{"formula": "Ag", "sg": "R-3m", "case": "(11-20) slab, 5.7 Å thick", "xc": "r²SCAN", "mean NN distance [Å]": 2.810, "film thickness t from the outermost nuclear positions [Å]": 4.148, "shortest nearest-neighbor distance [Å]": 2.804}
{"formula": "PdSeS", "sg": "Pca2_1", "case": "(010) slab, 5.7 Å thick", "xc": "r²SCAN", "valence band maximum below the vacuum level [eV]": 5.5}